r²SCAN predicts that cubic MoCo$_{4}$Pt intermetallic (F$\bar{4}$3m) has a local magnetic moment on Mo of -0.75 μB and a local magnetic moment on Co of 1.89 μB.
r²SCAN+rVV10 predicts that monoclinic Li$_{2}$B$_{2}$O$_{4}$(OH)$_{4}$ (P2$_{1}$/c) has a ⟨q$_{Bader}$⟩(Li) of 0.91 e, a ⟨q$_{Bader}$⟩(H) of 0.64 e, a ⟨q$_{Bader}$⟩(B) of 2.43 e and a ⟨q$_{Bader}$⟩(O) of -1.15 e.
r²SCAN gives hexagonal LaZnSn intermetallic (P6$_{3}$/mmc) an unscreened free-carrier plasma energy ħω_p of 1.55 eV, a minimum principal-axis bare plasma energy ħω_p,min of 1.22 eV, a ħω of the lowest plasmon of 12.68 eV, an interband threshold energy E$_{ib}$ of 0.53 eV, a solar-weighted absorptance of an optically thick sample of 47 % and a daylight transmission at 10 nm thickness of 23 %.
r²SCAN predicts that Zr2CoGe2 (C2/m) has an elastic constant C$_{44}$ of 93.9 GPa, an elastic constant C$_{55}$ of 85.8 GPa, an elastic constant C$_{66}$ of 97.1 GPa, an elastic constant C$_{15}$ of -4.0 GPa, an elastic constant C$_{25}$ of 7.1 GPa and an elastic constant C$_{35}$ of 9.9 GPa.
r²SCAN predicts that orthorhombic Sc$_{6}$Ir$_{2}$Ga intermetallic (Immm) has an unscreened free-carrier plasma energy ħω_p of 1.64 eV, a minimum principal-axis bare plasma energy ħω_p,min of 1.33 eV, a ħω of the lowest plasmon of 13.10 eV, a −ε$_{1}$/ε$_{2}$ at 633 nm of 0.07, a solar-weighted absorptance of an optically thick sample of 44 % and a daylight transmission at 10 nm thickness of 27 %.
r²SCAN shifted to the HSE06 gap gives monoclinic Ca$_{3}$Cu$_{2}$Si$_{4}$O$_{14}$ (C2/c) a calculated absorption threshold measured from the band-gap energy of 0.07 eV, an E$_{onset}$ (direct absorption, α = 10/μm) of 3.21 eV, a direct absorption coefficient at 589 nm of 0.00 per μm and an ideal solar cell efficiency for a 0.5 μm thick absorber with direct absorption only of 13.0 %.
r²SCAN gives Mo2RuPd (I4/mmm) an average volume per atom of 14.7 Å³ per atom.
r²SCAN gives orthorhombic Ti$_{2}$Ni$_{3}$Ir$_{3}$ intermetallic (Pmmm) an E$_{f}$ of -0.62 eV atom⁻¹.